Compound & Symmetry & Case & Method & Remark & Result \\
\hline
Fe11Ni & P-6m2 & - & PET-OMat-S (machine-learned potential) & - & shear modulus (VRH average) 123.1 GPa; E_VRH 295.0 GPa; C11 344.6 GPa; C12 76.99 GPa; C13 65.09 GPa; C33 363.6 GPa \\
KInS2 & R-3m & same cell size and shape as KLuS2 & PBE0@PBE & - & theoretical band gap 3.25 eV \\
LuCo4Sn2 & P42/mnm & - & PBE & - & magnetization M 0.76 μB/atom \\
Cd2Zn & P63/mmc & at 6 GPa & PBE & - & volume per atom 18.7 Å³ per atom \\
GaAlAsSb & R3m & +0.8% (0001) biaxial strain & rSCAN & - & theoretical band gap 0.00 eV \\
WC-type NbN & P-6m2 & +0.5% biaxial strain in the (0001) plane & LDA & - & wavenumber of the lowest-lying optical phonon at the Brillouin zone centre (negative if imaginary) 528.7 cm-1 \\
PdRu3Si4 & Amm2 & - & PBE & - & electronic DOS in a window of about ±0.2 eV centered on the Fermi energy 0.465 states/eV per atom \\
NaLiAl2O4 & C2221 & - & optB88-vdW & - & average electron effective mass 0.45 m₀ \\
Ag3Cu4Al3 & P3m1 & - & PBEsol & doubtful & electronic DOS in a window of about ±0.2 eV centered on the Fermi energy 0.215 states/eV per atom \\
Cd4S3Se & Pm & - & PBE+D3 & - & orientationally averaged effective hole mass (harmonic average) 0.301 m₀ \\
Sr2FeTaO6 & P4/mmm & +6.75% shear deformation between [100] and [001] & PBEsol & - & mean distance to the closest neighbouring atom 2.082 Å; shortest Ta nearest-neighbour distance 1.959 Å; longest Ta–X distance (X = first-shell neighbor) 1.963 Å \\
Ti2S3O & Amm2 & +1.6% [010] uniaxial strain & PBEsol & - & total DOS at the Fermi energy 0.076 states/eV per atom; E_strained − E_unstrained 2.397 meV/atom; uniaxial stress (+ tensile, − compressive) 3.104 GPa \\